Computed values

amorphous Ga-Zn oxide (Ga:Zn = 1:1), O atom (of a hydroxyl; neighbours Zn at 2.04 Å (which has 4 O), Zn at 2.08 Å (4 O), Zn at 2.15 Å (4 O); H at 0.983 Å; 0.98 Å from the defect) at interstitial H (charge +1; as a hydroxyl; nearest metals Zn at 2.4 Å, Zn at 2.5 Å, Zn at 2.5 Å, Ga at 3.0 Å and Zn at 3.0 Å); LAK with a full core hole on r2SCAN geometries (remark: such values missed their lab check; a learned potential made the glass); O K-edge absorption onset shift relative to the same atom without the defect 2.26 eV; O K-edge NEXAFS centroid shift referenced to the same atom without the defect 0.64 eV
In-Zn-O in the amorphous phase (In:Zn at. ratio 5:1), O atom (neighbours In at 2.17 Å (which has 5 O), In at 2.20 Å (5 O), In at 2.29 Å (5 O), In at 2.45 Å (5 O); 2.4 Å from the defect) at an O vacancy (charge +2; the missing O was bonded to 3 In; nearest metals In at 2.5 Å, In at 2.6 Å, In at 2.6 Å, In at 3.4 Å and In at 3.4 Å); LAK with a full core hole on r2SCAN geometries (remark: such values missed their lab check; a learned potential made the glass); O K-edge absorption onset shift relative to the same atom without the defect 0.03 eV; O K-edge NEXAFS centroid shift referenced to the same atom without the defect -0.25 eV
low-density a-InGaZnO4 (ρ = 4.75 g/cm³), O atom (neighbours Zn at 2.01 Å (which has 4 O), Ga at 2.02 Å (3 O), In at 2.21 Å (5 O), In at 2.21 Å (4 O); 2.51 Å from the defect) at an O vacancy (charge 0; the missing O was bonded to 2 In and 1 Ga; nearest metals Ga at 1.4 Å, In at 1.7 Å, In at 2.3 Å, Ga at 3.3 Å and Zn at 3.8 Å); r2SCAN with a full core hole (remark: such values missed their lab check; a learned potential made the glass); O K-edge absorption onset shift relative to the same atom without the defect -0.79 eV; O K-edge NEXAFS centroid shift referenced to the same atom without the defect -0.31 eV
Ga-Zn-O in the amorphous phase (Ga:Zn at. ratio 2:1), O atom (neighbours Ga at 1.85 Å (which has 4 O), Ga at 1.87 Å (3 O), Zn at 2.17 Å (6 O); 2.92 Å from the defect) at an O vacancy (charge 0; the missing O was bonded to 2 Ga and 1 Zn; nearest metals Ga at 1.5 Å, Ga at 1.7 Å, Zn at 2.2 Å, Ga at 3.2 Å and Ga at 3.3 Å); r2SCAN with a full core hole (remark: such values missed their lab check; a learned potential made the glass); O K-edge absorption onset shift relative to the same atom without the defect -1.07 eV; O K-edge NEXAFS centroid shift referenced to the same atom without the defect 0.17 eV
Ga-Zn-O in the amorphous phase (Ga:Zn at. ratio 1:2), O atom (of a hydroxyl; neighbours Ga at 1.88 Å (which has 4 O), Zn at 1.98 Å (4 O), Zn at 2.24 Å (5 O); H at 1.003 Å; 1.0 Å from the defect) at interstitial H (charge +1; as a hydroxyl; nearest metals Ga at 2.4 Å, Zn at 2.5 Å, Zn at 2.5 Å, Zn at 2.6 Å and Zn at 2.8 Å); r2SCAN with half a core hole (remark: such values missed their lab check; a learned potential made the glass; includes a lasting rearrangement of the glass); O K-edge absorption onset shift relative to the same atom without the defect 2.01 eV; O K-edge NEXAFS centroid shift referenced to the same atom without the defect 1.35 eV